{"formula": "PtNiCu2Al4", "sg": "Pmm2", "case": "+4.5% [001]/[010] shear strain", "xc": "GGA-PBE", "mean distance to the nearest neighbour [Å]": 2.550, "shortest distance from Pt to its first shell of neighbours [Å]": 2.592, "longest distance from Pt to its first shell of neighbours [Å]": 3.115}
{"formula": "Ta3AlC2", "sg": "P63/mmc", "xc": "GGA-PBE", "lattice constant a [Å]": 3.101, "lattice constant c [Å]": 19.28, "density [g/cm³]": 12.28, "mean distance to the nearest neighbour [Å]": 2.310, "shortest distance from C to its first shell of neighbours [Å]": 2.193, "longest distance from C to its first shell of neighbours [Å]": 2.223, "observed": "a = 3.09, c = 19.15 Å (MAX phase), density = 12.2 g/cm³ (theoretical density from lattice parameters)"}
{"formula": "Lu2HfSiO7", "sg": "Cm", "xc": "HSEsol", "calculated band gap [eV]": 6.02}
{"formula": "Ca3NiIrO6", "sg": "R-3c", "xc": "PBE+U", "largest spin moment on one atom [μB]": 1.750}